DFT results

When Ca3TeO6 [P21/c] is calculated with DFT-r2SCAN, the mean linear thermal expansivity at 1000 K is 11.0 ×10⁻⁶ K⁻¹ and the mean linear thermal expansivity at 1300 K is 11.1 ×10⁻⁶ K⁻¹.
We ran r²SCAN+rVV10 on Hf3Te2 [#139] and found that its mean linear thermal expansivity at 100 K is 8.2 ×10⁻⁶ K⁻¹, its mean linear thermal expansivity at 200 K is 9.7 ×10⁻⁶ K⁻¹, its mean linear thermal expansivity at 300 K is 10.1 ×10⁻⁶ K⁻¹, its mean linear thermal expansivity at 400 K is 10.2 ×10⁻⁶ K⁻¹, its mean linear thermal expansivity at 500 K is 10.3 ×10⁻⁶ K⁻¹ and its mean linear thermal expansivity at 700 K is 10.4 ×10⁻⁶ K⁻¹.
We ran DFT-r2SCAN on Ga3AlO6 [#2] and found that its mean linear thermal expansivity at 1300 K is 7.3 ×10⁻⁶ K⁻¹.
When wurtzite SiC is calculated with DFT-r2SCAN, the mean linear thermal expansivity at 1000 K is 5.0 ×10⁻⁶ K⁻¹ and the mean linear thermal expansivity at 1300 K is 5.1 ×10⁻⁶ K⁻¹.
When BaSrO2 [#166] is calculated with DFT-r2SCAN, the mean linear thermal expansivity at 100 K is 8.9 ×10⁻⁶ K⁻¹, the mean linear thermal expansivity at 200 K is 12.7 ×10⁻⁶ K⁻¹, the mean linear thermal expansivity at 300 K is 13.8 ×10⁻⁶ K⁻¹, the mean linear thermal expansivity at 400 K is 14.3 ×10⁻⁶ K⁻¹, the mean linear thermal expansivity at 500 K is 14.5 ×10⁻⁶ K⁻¹ and the mean linear thermal expansivity at 700 K is 14.7 ×10⁻⁶ K⁻¹.
We ran DFT-r2SCAN on W2N [P63/mmc] and found that its mean linear thermal expansivity at 1000 K is 5.6 ×10⁻⁶ K⁻¹ and its mean linear thermal expansivity at 1300 K is 5.7 ×10⁻⁶ K⁻¹.
When Ti3TaC4 [#221] is calculated with DFT-r2SCAN, the mean linear thermal expansivity at 1000 K is 7.5 ×10⁻⁶ K⁻¹ and the mean linear thermal expansivity at 1300 K is 7.6 ×10⁻⁶ K⁻¹.
In experiments on BaTiO3 (perovskite, P4mm), the linear thermal expansion coefficient is 10 10⁻⁶/K (300 to 700 K). When rhombohedral BaTiO3 [R3m] is calculated with DFT-r2SCAN, the mean linear thermal expansivity at 100 K is 6.4 ×10⁻⁶ K⁻¹, the mean linear thermal expansivity at 200 K is 9.2 ×10⁻⁶ K⁻¹, the mean linear thermal expansivity at 300 K is 9.9 ×10⁻⁶ K⁻¹, the mean linear thermal expansivity at 400 K is 10.2 ×10⁻⁶ K⁻¹, the mean linear thermal expansivity at 500 K is 10.3 ×10⁻⁶ K⁻¹ and the mean linear thermal expansivity at 700 K is 10.4 ×10⁻⁶ K⁻¹.
Measurements on Pd2Si (P-62m) find a linear thermal expansion coefficient of 15.5 10⁻⁶/K. We ran DFT-r2SCAN on Pd2Si [P-62m] and found that its mean linear thermal expansivity at 100 K is 9.6 ×10⁻⁶ K⁻¹, its mean linear thermal expansivity at 200 K is 12.5 ×10⁻⁶ K⁻¹, its mean linear thermal expansivity at 300 K is 13.4 ×10⁻⁶ K⁻¹, its mean linear thermal expansivity at 400 K is 13.8 ×10⁻⁶ K⁻¹, its mean linear thermal expansivity at 500 K is 13.9 ×10⁻⁶ K⁻¹ and its mean linear thermal expansivity at 700 K is 14.1 ×10⁻⁶ K⁻¹.
We ran DFT-r2SCAN on ZrTiN2 [P4/mmm] and found that its mean linear thermal expansivity at 100 K is 3.9 ×10⁻⁶ K⁻¹, its mean linear thermal expansivity at 200 K is 6.9 ×10⁻⁶ K⁻¹, its mean linear thermal expansivity at 300 K is 8.3 ×10⁻⁶ K⁻¹, its mean linear thermal expansivity at 400 K is 9.0 ×10⁻⁶ K⁻¹, its mean linear thermal expansivity at 500 K is 9.4 ×10⁻⁶ K⁻¹ and its mean linear thermal expansivity at 700 K is 9.8 ×10⁻⁶ K⁻¹.
When FeCo3 [#123] is calculated with DFT-r2SCAN, the mean linear thermal expansivity at 1000 K is 9.2 ×10⁻⁶ K⁻¹ and the mean linear thermal expansivity at 1300 K is 9.2 ×10⁻⁶ K⁻¹.
When TiCuSi [Pnma] is calculated with DFT-r2SCAN, the mean linear thermal expansivity at 1000 K is 11.4 ×10⁻⁶ K⁻¹ and the mean linear thermal expansivity at 1300 K is 11.6 ×10⁻⁶ K⁻¹.
We ran DFT-r2SCAN on WRu7 [#187] and found that its mean linear thermal expansivity at 1000 K is 6.7 ×10⁻⁶ K⁻¹ and its mean linear thermal expansivity at 1300 K is 6.8 ×10⁻⁶ K⁻¹.
When chalcopyrite ZnGeAs2 [I-42d] is calculated with DFT-r2SCAN, the mean linear thermal expansivity at 100 K is 3.4 ×10⁻⁶ K⁻¹, the mean linear thermal expansivity at 200 K is 6.3 ×10⁻⁶ K⁻¹, the mean linear thermal expansivity at 300 K is 7.2 ×10⁻⁶ K⁻¹, the mean linear thermal expansivity at 400 K is 7.5 ×10⁻⁶ K⁻¹, the mean linear thermal expansivity at 500 K is 7.6 ×10⁻⁶ K⁻¹ and the mean linear thermal expansivity at 700 K is 7.8 ×10⁻⁶ K⁻¹.
When Ba3V2O3S4 [#173] is calculated with DFT-r2SCAN, the mean linear thermal expansivity at 100 K is 10.5 ×10⁻⁶ K⁻¹, the mean linear thermal expansivity at 200 K is 13.8 ×10⁻⁶ K⁻¹, the mean linear thermal expansivity at 300 K is 14.8 ×10⁻⁶ K⁻¹, the mean linear thermal expansivity at 400 K is 15.2 ×10⁻⁶ K⁻¹, the mean linear thermal expansivity at 500 K is 15.4 ×10⁻⁶ K⁻¹ and the mean linear thermal expansivity at 700 K is 15.6 ×10⁻⁶ K⁻¹.
We ran DFT-r2SCAN on Cu2HgO4 [#88] and found that its mean linear thermal expansivity at 100 K is 5.3 ×10⁻⁶ K⁻¹, its mean linear thermal expansivity at 200 K is 7.9 ×10⁻⁶ K⁻¹, its mean linear thermal expansivity at 300 K is 9.3 ×10⁻⁶ K⁻¹, its mean linear thermal expansivity at 400 K is 10.0 ×10⁻⁶ K⁻¹, its mean linear thermal expansivity at 500 K is 10.4 ×10⁻⁶ K⁻¹ and its mean linear thermal expansivity at 700 K is 10.8 ×10⁻⁶ K⁻¹.